Re on In's site in In3AlAs4 in P-43m (an ordered alloy) was studied in r²SCAN+rVV10 with HSE06 band edges (remark: spin-orbit coupling matters here, and is left out; less sure for a partly filled d or f shell; a charge may not be stable), where its (2+/+) CTL above the VBM equals 0.21 eV and its (2+/+) CTL below the CBM equals 0.82 eV.

S on Si's site next to interstitial Ni in diamond cubic Si in Fd-3m (charge +1, spin 1/2, about C1 symmetry, nucleus: Si with 1 S at 2.32 Å and 3 Si at 2.34 to 2.37 Å, 4.21 Å from the atom with the most spin) was studied in PBEsol on HSE06 geometries (remark: the isotropic part lacks core polarization), where its isotropic part of the ²⁹Si hyperfine tensor equals -6.56 MHz and its A_dip(²⁹Si) (A∥ = A_iso + 2A_dip) equals -5.88 MHz.

The band of the Si-O stretch of OH bonded to Si (mixed with the motion of the slab's own bonds; 3 modes per cell) at the reacting site after the step O-H* + HfBr4 → O-HfBr3* + HBr on α-cristobalite SiO2(101) with 4.9 single silanols per nm² (1.6 nm² cell) was studied in r²SCAN+rVV10 (remark: not checked against measurements; the product may have lower forms), where its infrared intensity I⊥ (per cell, field perpendicular to the surface plane) equals 48 km/mol.

Within DD-PBE0 on HSE06 geometries, Be on Ga's site next to Zn on Ga's site in wurtzite GaN in P63mc (charge -1, spin 1/2, about C1 symmetry, nucleus: Ga with 4 N at 1.95 to 1.97 Å, 4.59 Å from the atom with the most spin) is found to have a Voronoi atomic spin population ρ of 0.006 electrons.

Within DD-r²SCAN, Ca_Al-Hf_Al in α-Al2O3 (charge-state-specific ground-state geometry) (remark: not checked against measurements) is found to have a lowest principal value of the force dipole tensor at defect charge q = 0 (positive when it dilates the crystal) of 28.9 eV, a median of the three elastic dipole tensor eigenvalues for the defect with charge 0 (positive when the crystal tends to expand) of 43.2 eV and an elastic dipole tensor, max. principal value (q = 0, > 0 for expansion) of 43.2 eV.

O_C-Ti_Si in 4H-SiC (4H polytype, charge +1, spin 1/2, on the hexagonal site of C and the quasi-cubic site of Si, about Cs symmetry, nucleus: C with 3 Si at 1.83 to 1.85 Å and 1 Ti at 2.00 Å, 2.0 Å from the atom with the most spin, mean of 2 alike) was studied in r²SCAN on HSE06 geometries (remark: in a test radical the isotropic part was over 25% off the all-electron value), where its ¹³C isotropic hyperfine parameter a_iso equals -10.5 MHz and its ¹³C anisotropic hyperfine parameter b (A∥ = a + 2b) equals 0.68 MHz.

Within harmonic transition-state theory on optB88-vdW//rev-vdW-DF2, Si2H6(ads) → SiH3SiH2(ads) + H(ads) on Mo(321) at an I precoverage of 6.3 nm⁻² (A = 1.11 nm²) (remark: the same calculation in rev-vdW-DF2 missed its lab check on clean surfaces' barriers; the layer rearranges into a higher form than its reference, and a lower one may exist; an adsorbate has partly split; an adsorbed state may be short-lived; it may split as it lands; the saddle is mainly another motion than the bond's breaking) is found to have a log10 of the rate constant of the forward reaction in s⁻¹ at 200 °C of 11.5, a log10 of the rate constant of the forward reaction in s⁻¹ at 300 °C of 11.8 and a log10 of the rate constant of the forward reaction in s⁻¹ at 400 °C of 12.1.

Ar bound to the Rh vacancy in orthorhombic RhSi in Pnma (3 Rh and 5 Si around the Ar atom, Si of the host moved out of lattice position) was studied in DFT (r2SCAN), where its energy quantum of the softest of the three localised argon vibrations with the host held fixed equals 25 meV, its ħω_2 of Ar in the frozen host (ω1 ≤ ω2 ≤ ω3) equals 25 meV and its highest vibrational mode energy ħω of Ar (host atoms fixed) equals 34 meV.

I-doped CdTe (F-43m, 9.0×10²⁰ cm⁻³, 6.25% of Te sites substituted) (periodic doping, neutral charge state, lattice vectors held at pristine r2SCAN+rVV10 values, SOC off) was studied in TASK on r²SCAN geometries (remark: the same calculation in HSE06 missed its lab check; the sampled k-points may miss some valleys), where its EF relative to the VB edge equals 2.992 eV, its increase in the optical gap ΔEg,opt equals 1.133 eV, its m*_opt (electrons) equals 0.427 m_e and its unscreened free-carrier plasma energy equals 1.71 eV.

Within PBEsol ΔSCF on r²SCAN+rVV10 geometries, an O atom (in C2H6InO3; bonded to 2 O) of the adsorbed product of the step O-InMe2* + O3 → O-InMe(CH2-OOOH)* (earlier: InMe3 binds at O-H and loses Me as CH4) on hydroxylated bixbyite In2O3(111), with 3.4 bridging OH per nm² (coverage 0.56 per nm²) (remark: not checked against measurements; the product may have lower forms; less sure, as electrons probably drifted into a level that the hole pulls down) is found to have an O 1s CLS vs. O bonded to 2 O in gas-phase O3 of -8.19 eV.

Within hybrid DFT (HSE06), Mn_La in hexagonal La2O3 (charge +1, spin 3/2, about Cs symmetry, nucleus: O with 1 Mn at 1.76 Å and 3 La at 2.41 to 2.44 Å, 1.76 Å from the atom with the most spin) (remark: this charge is never the stable one) is found to have a ¹⁷O Fermi contact term of -1.58 MHz, a uniaxial hyperfine constant b of the oxygen-17 nucleus (A∥ = a + 2b) of 7.20 MHz, a CQ(¹⁷O) of -6.28 MHz, an asymmetry parameter of the electric-field-gradient (EFG) tensor of 0.14, a Voronoi atomic spin population ρ of 0.004 electrons and a site-projected net spin of p character (PAW sphere) of -0.007 electrons.

Within LAK on r²SCAN geometries, an O atom (bonded to 1 In and 3 Zn; 3.10 Å from the defect) at an O vacancy (charge 0; the missing O was bonded to 1 In and 3 Zn; nearest metals Zn at 1.7 Å, Zn at 1.8 Å, In at 2.2 Å, Zn at 2.7 Å and In at 3.0 Å) in a-In-Zn-O (cation ratio In:Zn = 1:2) (remark: such values missed their lab check; a learned potential made the glass; it may ionize in a larger cell; includes a lasting rearrangement of the glass) is found to have a C_Q(¹⁷O) of 2.43 MHz.

the InP(110) surface carrying 2.0 adsorbed oxygen atoms per nm², with no adsorbates beforehand (cell area 1.47 nm²) was studied in r²SCAN+rVV10 (remark: a rebuilt layer, which a real surface needn't reach), where its broken backbonds per supercell equals 3.

Within ωB97M-V//r²SCAN+rVV10, SiH2I2 on anatase TiO2(101) fluorinated to 5.2 nm⁻² terminal F plus 5.2 nm⁻² bridging F (coverage 0.86 per nm², reacted: split into SiH2FI (with F from the surface, unbound) and I (on Ti), 1 I-Si bond opened) (remark: not checked against measurements; other products may be lower) is found to have an energy change on reactive adsorption of the gas-phase molecule (negative if exothermic) of -0.60 eV.

Within LC-ωPBE-D3(BJ)/SMD//B3LYP-D4, Si-Si scission by H3PO4(aq) (Si model cluster: Si(SiH3)F2-SiH3) (associative pathway, 3 additional explicit waters, etchant concentration 1 mol/L) (remark: this method missed its lab check) is found to have a Gibbs free energy change for forming the intermediate adduct from the separated reactants at 25 °C of 14.0 kJ/mol.

An ordered monolayer of the phosphonic acid C4H11O3P (R-PO(OH)2 → RPO3H* + H*, R = butyl, H* on a surface anion) on pristine (100) face of MgO was studied in BEEF-vdW on rev-vdW-DF2 geometries (remark: this kind of calculation missed its lab check; at one density or more, protons moved, so the layer isn't quite the equation's product; at one density or more, the molecules pull a cation off the surface, and may etch it), where its SAM packing density with the lowest energy per adsorbate (3.25 vs 3.79 vs 4.55) equals 4.55 molecules/nm².

Within DFT (r2SCAN), Cd_Ga in β-Ga2O3 in C2/m (Ga site with O coordination number 6 and average bond distance 2.00 Å, supercell moment 2 μB for charge +1, 1 μB for charge 0) (remark: the host also self-traps holes; such barriers missed their lab check, and real ones can be far lower) is found to have a hole capture barrier Eb (classical, CCD, initial charge state q = 0) of 0.10 eV.

Within harmonic transition-state theory on r²SCAN+rVV10//rev-vdW-DF2, *CH3NH → *CH2NH + *H on NiAl(100) (Al-terminated) (remark: the same calculation in rev-vdW-DF2 missed its lab check on barriers; the barrier may be too low, as DFT didn't follow the whole path) is found to have a log10 of the rate constant of the forward reaction in s⁻¹ at 200 °C of 1.2, a log10 of the rate constant of the forward reaction in s⁻¹ at 300 °C of 3.3, a log10 of the rate constant of the forward reaction in s⁻¹ at 400 °C of 4.7 and a log10 of the site-normalized backward rate constant in s⁻¹ at unit coverages, 300 °C of 0.7.

Within r²SCAN+rVV10, a single Ni atom adsorbed on Ir(111) (without surface reaction) (remark: this method missed its lab check) is found to have a −E_ads, relative to the free atom (positive for stable adsorption) of 4.06 eV.

The reaction La-O + CH3OH → La-OCH3 + H-O of one molecule with one La-O bond in glassy LaAlO3 (for cleavage of one typical La–O bond of length 2.68 Å, La center bound to 6 O, departing O bound to 1 Al and 3 La, angles at O of 92°, 100° and 141° to the bond) was studied in r²SCAN+rVV10 (remark: this method missed its lab check on reaction energies; a learned potential made the glass; other bonds change too; the search is unsure in glasses with a metal; the attacked bond doesn't fully break), where its reaction Gibbs energy at 25 °C and 1 bar partial pressure of each gas equals 2.25 eV, its reaction Gibbs energy at 400 °C and 1 bar partial pressure of each gas equals 3.04 eV and its reaction Gibbs energy at 900 °C and 1 bar partial pressure of each gas equals 4.04 eV.

the aqueous cleavage of the Si-O bond of Si(OSiH3)2F-OSiH3 (a cluster model of SiO2) by acetic acid (3 further explicit waters, etchant at 1 mol/L, associative path) was studied in PBE0-D3(BJ)/SMD//B3LYP-D4 (remark: this method missed its lab check), where its Gibbs free energy barrier at 25 °C (largest rise from the reactants or any preceding minimum) equals 85.0 kJ/mol and its lg(k/s⁻¹) per bond from Eyring theory at 25 °C and c(etchant) = 1 mol/L equals -2.1.

A Si atom (bonded to 4 N at 1.70 to 1.87 Å; 3.1 Å from the defect's centre; 2.3 Å into the amorphous Si3N4 from the interface at the Ga face (0001) of GaN) at an N dangling bond (backed by two Si) (charge +1; 3.6 Å into the amorphous Si3N4 from the interface at the Ga face (0001) of GaN) in a stack of Si3N4/GaN (polar faces) was studied in hybrid DFT (HSE06) (remark: one small model of the interface), where its q_IAO(Si) in the ground state equals 1.48 e.

Within DFT (r2SCAN), an ordered alloy formed by replacing 1 out of every 16 Cu atoms with As in Cu in Fm-3m (Cu15As, no net charge, symmetry Im-3m, stretched along [110], other stresses zero) is found to have a true stress in tension at 1% strain of 1.29 GPa, a true stress in tension at 2.5% strain of 2.75 GPa, a true stress in tension at 5% strain of 4.25 GPa, a true stress in tension at 6.2% strain of 4.66 GPa, a true stress in tension at 7.5% strain of 4.79 GPa and a true stress in tension at 8.8% strain of 4.67 GPa.

The etch reaction CuCl(s) + CH3CN(g) → CuCl(CH3CN)(g) of bulk CuCl in F-43m was studied in RPBE//r²SCAN+rVV10 (remark: only r2SCAN+rVV10 has a lab check's verdict), where its overall reaction energy per atom removed equals -0.38 eV.

Within transition-state theory on RPBE//r²SCAN+rVV10, the reaction F* + H* → HF(g) (recombinative desorption) at an adatom and the nearest rest atom (Ge-F and Ge-H) on otherwise clean germanium(111)-2×2 with adatoms (surface supercell of 1.66 nm²) (remark: r2SCAN+rVV10 missed its lab check on barriers) is found to have a log10 k (k in s⁻¹) at 300 °C of 2.5, a log10 k (k in s⁻¹) at 400 °C of 4.1 and a log10 k (k in s⁻¹) at 500 °C of 5.3.

V_Ga-H_i in GaP (charge -2, C3v symmetry, local vibrational mode: the highest of 3, mainly a stretch of P-H) was studied in RPBE at r²SCAN's lattice, where its harmonic mode frequency ω (64-site supercell, Brillouin zone sampled at one point) equals 2271 1/cm.

B-steps, running along a close-packed direction with triangular microfacets, on the (111) surface of cubic Ni in Fm-3m (not reconstructed, height of one monolayer) was studied in LDA on rescaled PBEsol geometries (remark: the same calculation in r2SCAN+rVV10 missed its lab check), where its step formation energy β per unit length extrapolated to infinite terrace width from 4.9–13.4 Å wide terraces equals 182.2 meV/Å.

Within RPBE//rev-vdW-DF2, the reaction SiH3CH3* → CH3* + SiH3* on Ni/Si-terminated NiSi(111) precovered with 1.9 Me-amd per nm² (1.54 nm² cell, Me-amd: N,N'-dimethylacetamidinate) (remark: the layer rearranges into a higher form than its reference, and a lower one may exist; the barrier may be too high, as the path starts above the reactants' lowest state; the search may have missed a lower arrangement of the layer; only an estimate, as no saddle converged) is found to have a reverse barrier height, Eb,rev, from products at infinite separation on the surface of 3.36 eV.

pseudomorphic niobium on the bare (100) face of cubic-phase TaN was studied in RPBE (remark: the same calculation in r2SCAN+rVV10 missed its lab check on wetting; includes a change of the substrate itself; a soft, vacancy-free slab, unlike the real crystal), where its ΔEf (ML 3) per atom vs. unstrained bulk metal equals 0.08 eV.

P bound to the N vacancy in hexagonal TaN in P-62m was studied in DFT (r2SCAN) (remark: not checked against measurements; the small cell strains the interstitial, raising its energy), where its log₁₀(N_vac/N_host) for a trapped P fraction of 0.5 at T = 100 °C equals -55.9, its log₁₀(N_vac/N_host) for a trapped P fraction of 0.5 at T = 400 °C equals -30.8 and its log₁₀(N_vac/N_host) for a trapped P fraction of 0.5 at T = 800 °C equals -19.2.

An O atom (of a hydroxyl; neighbours In at 2.27 Å (which has 6 O), In at 2.31 Å (4 O), In at 2.32 Å (6 O); H at 0.983 Å; 0.98 Å from the defect) at interstitial H (charge -1; as a hydroxyl; nearest metals Zn at 2.4 Å, In at 2.6 Å, In at 2.7 Å, Zn at 2.8 Å and In at 2.9 Å) in a-In-Zn-O (cation ratio In:Zn = 2:1) was studied in LAK on r²SCAN geometries (remark: such values missed their lab check; a learned potential made the glass; it may ionize in a larger cell; metals trap two of the electrons, and in HSE06 such forms are almost never as stable as charge +1; includes a lasting rearrangement of the glass), where its C_Q(¹⁷O) equals -5.27 MHz and its EFG tensor asymmetry equals 0.47.

Within HSE06-D3(BJ)//r²SCAN+rVV10, the etch step F(g) → F (on the site's own Si), with the surface's Si-Si parted (the first reaction of F• near the Si-Ge dimer bond of (*GeF)(*Si)2SiF) on Si0.5Ge0.5(100)(2×1) with one F per dimer atom (before the step the site Si has bonds of 1.59 (to F), 2.35 and 2.36 (to Si) and 2.47 Å (to Ge), 1.22 nm² slab cell) (remark: this method missed its lab check on barriers; a barrierless path may exist; a lower path may exist; another bond may react more easily; its electronic state is in doubt; one random arrangement of the alloy; semilocal DFT tends to lower or remove radicals' barriers; the etchant has already bound at the start; the saddle covers only part of the step; the saddle may be that of another motion) is found to have a reverse barrier of 1.04 eV.